DFT results

When the YScO4(010) surface (space group Cm) (thickness t = 3.5 Å) is calculated with HSE, the average nearest-neighbour interatomic distance is 1.831 Å, the height difference between the highest and lowest nuclei in the film is 2.074 Å and the shortest interatomic distance d_min is 1.448 Å.
We ran HSE12 on the Ni4CuSe8(001) surface (space group F-43m) (thickness t = 14.8 Å) and found that its computed band gap Eg is 0.0 eV.
When Zr substituting for Mo in MoO3-II (space group P21/m) (1 in 8) is calculated with HSE (remark: doubtful), the computed max. energy gap near EF is 1.544 eV. In the lab, undoped MoO3 (α, orthorhombic) shows a band gap of 3.0 eV (bulk, approximate value).
When Mn_Ir in Mg4IrPtSn2 (space group P-6m2) (site fraction 1/4) is calculated with r²SCAN, the lattice constant a is 4.584 Å, the unit cell dimension c is 8.578 Å, the mean dopant-site bond length (CN = 11) is 2.914 Å and the relative variation of the volume per atom is 0.947 %.
When Al_Mg (site 3 of 3) in Mg5In (space group C2/m) (site fraction 1/45) is calculated with r²SCAN, the lattice constant a is 13.24 Å, the cell length b is 4.485 Å, the unit cell dimension c is 4.500 Å, the mean dopant-site bond length (CN = 12) is 3.121 Å and the relative variation of the volume per atom is -0.571 %.
We ran PET-OMat-S+D3(BJ) (machine-learned potential) on a freestanding sheet of W4SnS10 (space group Cm) (layer count 1) and found that its cleavage energy Ecl is 0.5 J m-2.
We ran HSE on S_Br (site 2 of 3) in ordered Cs0.25Rb0.25Li0.5Br (space group Amm2) (site fraction 1/16) and found that its lattice constant a is 7.831 Å, its cell length b is 4.431 Å, its unit cell dimension c is 15.52 Å, its mean dopant-site bond length (CN = 2) is 2.500 Å and its relative variation of the volume per atom is -0.139 %.
We ran rVV10 on MnS5F (space group P1) (remark: without LO-TO splitting) and found that its ω_max(Γ) is 545 cm^-1.
We ran r2SCAN+SOC on a neutral Zn-on-Ge antisite in Ba4Zn3Ge (space group Pmm2) (32-atom cell, from the pure elements) (remark: doubtful: it includes the strain energy of another functional's geometry) and found that its energy of formation is 0.8 eV.
When the V2CSn MAX phase(11-20) surface (thickness t = 4.6 Å) is calculated with rev-vdW-DF2 (remark: doubtful: it includes the strain energy of another functional's geometry), the surface energy per unit area is 2.2 J m-2.
When Sb_Bi in Pt5GaBi (space group P4/mmm) (site fraction 1/4) is calculated with HISS, the DOS within ~0.4 eV of EF is 0.178 states/eV per atom.
We ran GGA-PBEsol on Cd4Sn3GeAs8 (space group C2) and found that its energy relative to the composition-weighted average of CdSnAs2 and CdGeAs2 in their I-42d forms is 4.358 meV per atom.
We ran GGA-PBEsol on Ta_Hf (3-fold site) in Hf4BiAsP2 (space group P-6m2) (site fraction 1/16) and found that its DOS within ~0.4 eV of EF is 0.255 states/eV per atom.
When the AmI2(001) surface (space group P21/c) (thickness t = 11.4 Å) is calculated with HISS (remark: doubtful: it includes the strain energy of another functional's geometry), the surface energy per unit area is 0.3 J m-2.
When ZrFeCo4 (space group F-43m) is calculated with r²SCAN, the total magnetic moment per atom is 1.4 μB per atom.
We ran HSEsol on Fe2PdNi (space group I4/mmm) and found that its total magnetic moment per atom is 1.8 μB per atom.